DFT results

Q: What does DD-PBE0 on HSE06 geometries give for the (Zn_Ga–Zn_Ga) defect complex in IGZO (space group P2/m, no. 10) (Ga and Zn ordered in rows, charge +1, spin 3/2, about Cs symmetry, nucleus: Zn with 5 O at 1.96 to 2.07 Å, part of the defect, 2.0 Å from the atom with the most spin)?
A: The ⁶⁷Zn electric quadrupole coupling e²qQ/h is -25.0 MHz and the spin-up minus spin-down electron count in the atom's Voronoi cell is -0.011 electrons.

Task: estimate the r2SCAN on HSE06 geometries result for N_i in zincite (zinc oxide) (charge +1, spin 1, about Cs symmetry, nucleus: Zn with 3 O at 1.92 to 1.93 Å and 1 N at 2.07 Å, 2.07 Å from the atom with the most spin, mean of 2 alike).
Answer: ⁶⁷Zn electric quadrupole coupling e²qQ/h 36.7 MHz and spin-up minus spin-down electron count in the atom's Voronoi cell 0.054 electrons